formula & system & theory & remark & O-vacancy filling reaction energy vs. ½Cl$_{2}$ (q$_{empty}$ = 0, q$_{filled}$ = +1, E$_{F}$ at CBM, favorable below zero) [eV] & O-vacancy filling reaction energy vs. ½Cl$_{2}$ (q$_{empty}$ = +2, q$_{filled}$ = +1, E$_{F}$ at CBM, favorable below zero) [eV] \\
\hline
Cl on O's site in amorphous InGaZnO4 of low density (5.24 g/cm³) & at an O site originally bonded to Zn at 1.99 Å, Zn at 2.00 Å, In at 2.05 Å, In at 2.16 Å & HSE06 (relaxed in HSE06) & a learned potential made the glass; not checked against measurements; one site in one model; includes a lasting rearrangement of the glass & -1.83 & -2.38 \\